{"compound": "otherwise H-covered 4H-SiC(000-1) with bilayer steps", "system": "reaction BH3(g) → BH2* + H* (dissociative adsorption) at two neighbouring atoms of a step's edge (bare Si and bare Si), 2.62 nm² cell", "method": "r2SCAN+rVV10", "remark": "not checked against measurements; a structure isn't fully relaxed; its electronic state is in doubt", "reaction energy with the separated reactants as the zero of energy, to the product [eV]": -2.57}
{"compound": "cleavage of the SeO2–F bond in gas-phase SeO2F", "method": "CCSD(T)//ωB97X-D3(BJ)", "remark": "not checked against measurements", "bond dissociation energy at 0 K [eV]": 1.68}
{"compound": "HfZrO4", "space_group": "Pc", "system": "C on O's site next to interstitial H, polar orthorhombic phase, Hf and Zr in alternate (001) planes, charge 0, spin 1/2, on the O site with 2 Hf and 1 Zr at a mean 2.11 Å, about C1 symmetry, nucleus: O with 2 Hf at 2.05 to 2.16 Å and 1 Zr at 2.15 Å, 2.83 Å from the atom with the most spin", "method": "HSE06", "remark": "this charge is never the stable one", "atomic p spin population ρ_p (PAW sphere) [electrons]": 0.014}
{"compound": "nitrogen-doped polar orthorhombic HfO2 (space group Pca2_1), N on 3.12% of anion sites, compensating V_O on 1.56% of O sites", "system": "stress-free, Hf32O61N2 cell, single domain, axis 1 the long one and 3 along the polarization as counted from fluorite", "method": "LDA", "remark": "not checked against measurements", "e33 [C/m2]": -1.17, "e31 [C/m2]": -1.07, "e32 [C/m2]": -1.21, "e15 [C/m2]": -0.11, "e24 [C/m2]": 0.69}
{"compound": "reaction SiH4* + Cl* → SiH3* + HCl* on Si-terminated ZrSi2(021) (axes c < a < b)", "method": "optB88-vdW//rev-vdW-DF2", "remark": "not checked against measurements", "surface reaction energy ΔE, each adsorbate in its own cell [eV]": 0.72}
{"compound": "alpha-Al2O3", "space_group": "R-3c, No. 167", "system": "phosphorus-on-aluminum substitution, net spin 0 μB at charge 0 and 1 μB at charge -1", "method": "HSE06", "remark": "from an extrapolated curve; such barriers missed their lab check, and real ones can be far lower", "classical activation energy for electron capture at charge 0, from the CC diagram [eV]": 0.21, "Marcus-theory energy barrier to electron capture, initial charge 0 [eV]": 0.10}
{"compound": "amorphous-phase In2O3", "system": "In atom (bonded to 5 O at 2.07 to 2.32 Å) (the higher in coupling of 2 such), defect-free, quenched sample 2", "method": "r2SCAN with semicore states", "remark": "such values missed their lab check, which had only other elements; a learned potential made the glass; the sign means little, as η is near 1", "¹¹⁵In C_Q [MHz]": 216}
{"compound": "single gas-phase pair of neutral Ca and Cu atoms", "system": "lowest electronic state found, relative to the separate atoms", "method": "scalar-relativistic LDA", "remark": "not checked against measurements", "interaction potential at an internuclear distance of 0.2 Å [eV]": 10766.9, "interaction potential at an internuclear distance of 0.25 Å [eV]": 6587.2, "interaction potential at an internuclear distance of 0.3 Å [eV]": 4226.0, "interaction potential at an internuclear distance of 0.35 Å [eV]": 2850.5, "interaction potential at an internuclear distance of 0.4 Å [eV]": 2015.8, "interaction potential at an internuclear distance of 0.45 Å [eV]": 1473.9}